Computed values

[r2SCANh] MgCd3B4O10 (P1): calculated minimum direct band gap = 4.20 eV, volumetric mass density = 4.89 g/cm3